First-principles data

CuAgCa₂F₈ (P1̄, No. 2) by DFT (r2SCAN) → shear modulus 32.1 GPa, Young's modulus 82.4 GPa, Poisson ratio 0.29, density 4.21 g/cm³, hydrostatic bulk modulus 62.7 GPa, universal anisotropy index 0.65
Au₂Ca₃Si₃ (Cmcm, No. 63) by DFT (r2SCAN) → shear modulus 37.1 GPa, Young's modulus 88.7 GPa, Poisson ratio 0.20, density 5.61 g/cm³, hydrostatic bulk modulus 42.6 GPa, universal anisotropy index 0.74
NiBa₂Te₄O₁₀Cl₂ (P1̄, No. 2) by r2SCAN+U → shear modulus 21.7 GPa, Young's modulus 55.1 GPa, Poisson ratio 0.27, density 5.05 g/cm³, hydrostatic bulk modulus 37.4 GPa, universal anisotropy index 1.3
Au₃CsS₂ (P3̄m1, No. 164) by r2SCAN+rVV10 → shear modulus 7.5 GPa, Young's modulus 19.9 GPa, Poisson ratio 0.32, density 7.84 g/cm³, hydrostatic bulk modulus 17.6 GPa, universal anisotropy index 1.8
C₂₆H₂₀N₄O₁₈Tb₂ (P1̄, No. 2) by r2SCAN+rVV10 → shear modulus 8.5 GPa, Young's modulus 22.7 GPa, Poisson ratio 0.34, density 2.38 g/cm³, hydrostatic bulk modulus 21.7 GPa, universal anisotropy index 5.2
Bi₄InSr₂ (I4/mmm, No. 139) by r2SCAN+rVV10 → shear modulus 20.8 GPa, Young's modulus 53.4 GPa, Poisson ratio 0.28, density 7.88 g/cm³, hydrostatic bulk modulus 40.5 GPa, universal anisotropy index 0.47
Sn₂Pd₄YCa (P6̄m2, No. 187) by DFT (r2SCAN) → shear modulus 39.3 GPa, Young's modulus 103 GPa, Poisson ratio 0.31, density 8.05 g/cm³, hydrostatic bulk modulus 86.9 GPa, universal anisotropy index 0.25
Fe₂YB₂ (P1̄, No. 2) by DFT (r2SCAN) → shear modulus 75.4 GPa, Young's modulus 187 GPa, Poisson ratio 0.24, density 5.93 g/cm³, hydrostatic bulk modulus 117 GPa, universal anisotropy index 0.96